Simulation summary

Task: estimate the HSE06 result for holes in SrGa2O4 (P21/c) (remark: The holes are so heavy that they may hop rather than move in bands, which the calculation assumes).
Answer: thermopower at 600 K for a doping level of 1e+18 cm⁻³ 811 μV K⁻¹, thermopower at 600 K for a doping level of 1e+19 cm⁻³ 613 μV K⁻¹, thermopower at 600 K for a doping level of 1e+20 cm⁻³ 415 μV K⁻¹ and thermopower at 600 K for a doping level of 1e+21 cm⁻³ 221 μV K⁻¹

Task: estimate the r2SCAN + SOC result for conduction electrons in C6H4N10S2Zn (C2/c) (remark: The undoped crystal's own electrons and holes change the coefficient by 10 μV/K or more up to 10¹⁸ per cm³ at 900 K, and the second set's often at heavier doping and lower temperature too. Those values hang on the gap, and on giving electrons and holes the same relaxation time. r2SCAN usually makes a gap too narrow. HSE06 gives these bands a gap of 2.39 eV).
Answer: thermopower at 600 K for a doping level of 1e+18 cm⁻³ -701 μV K⁻¹, thermopower at 600 K for a doping level of 1e+19 cm⁻³ -503 μV K⁻¹, thermopower at 600 K for a doping level of 1e+20 cm⁻³ -305 μV K⁻¹ and thermopower at 600 K for a doping level of 1e+21 cm⁻³ -110 μV K⁻¹

Task: estimate the HSE06 + SOC result for conduction electrons in Ta4Ca3O12F2 (R-3m).
Answer: thermopower at 600 K for a doping level of 1e+18 cm⁻³ -663 μV K⁻¹, thermopower at 600 K for a doping level of 1e+19 cm⁻³ -466 μV K⁻¹, thermopower at 600 K for a doping level of 1e+20 cm⁻³ -278 μV K⁻¹ and thermopower at 600 K for a doping level of 1e+21 cm⁻³ -120 μV K⁻¹

Task: estimate the r2SCAN + SOC result for holes in Co5Ta4As5 (I-4) (remark: The undoped crystal's own electrons and holes change the coefficient by 10 μV/K or more up to 10¹⁹ per cm³ at 900 K, and the second set's often at heavier doping and lower temperature too. Those values, of which some even have their sign reversed, hang on the gap, and on giving electrons and holes the same relaxation time. r2SCAN usually makes a gap too narrow. HSE06 gives these bands a gap of 1.81 eV; The holes are so heavy that they may hop rather than move in bands, which the calculation assumes).
Answer: thermopower at 600 K for a doping level of 1e+18 cm⁻³ 846 μV K⁻¹, thermopower at 600 K for a doping level of 1e+19 cm⁻³ 647 μV K⁻¹, thermopower at 600 K for a doping level of 1e+20 cm⁻³ 449 μV K⁻¹ and thermopower at 600 K for a doping level of 1e+21 cm⁻³ 250 μV K⁻¹

Q: What does r2SCAN + SOC give for conduction electrons in Mg3Ba2F10 (C2/m)?
A: The thermopower at 600 K for a doping level of 1e+18 cm⁻³ is -499 μV K⁻¹, the thermopower at 600 K for a doping level of 1e+19 cm⁻³ is -303 μV K⁻¹ and the thermopower at 600 K for a doping level of 1e+20 cm⁻³ is -128 μV K⁻¹.

Task: estimate the r2SCAN + SOC result for conduction electrons in SnCdAsP (I212121) (remark: The undoped crystal's own electrons and holes change the coefficient by 10 μV/K or more up to 10¹⁸ per cm³ at 900 K, and the second set's often at heavier doping and lower temperature too. Those values hang on the gap, and on giving electrons and holes the same relaxation time. r2SCAN usually makes a gap too narrow. HSE06 gives these bands a gap of 0.75 eV).
Answer: thermopower at 600 K for a doping level of 1e+18 cm⁻³ -202 μV K⁻¹ and thermopower at 600 K for a doping level of 1e+19 cm⁻³ -81 μV K⁻¹

Q: What does HSE06 + SOC give for holes in double perovskite InBa2SbO6?
A: The thermopower at 600 K for a doping level of 1e+18 cm⁻³ is 805 μV K⁻¹, the thermopower at 600 K for a doping level of 1e+19 cm⁻³ is 607 μV K⁻¹, the thermopower at 600 K for a doping level of 1e+20 cm⁻³ is 409 μV K⁻¹ and the thermopower at 600 K for a doping level of 1e+21 cm⁻³ is 213 μV K⁻¹.

Q: What does r2SCAN + SOC give for conduction electrons in CuK2P (Cmcm)?
A: The thermopower at 600 K for a doping level of 1e+18 cm⁻³ is -499 μV K⁻¹, the thermopower at 600 K for a doping level of 1e+19 cm⁻³ is -304 μV K⁻¹, the thermopower at 600 K for a doping level of 1e+20 cm⁻³ is -133 μV K⁻¹ and the thermopower at 600 K for a doping level of 1e+21 cm⁻³ is -56 μV K⁻¹.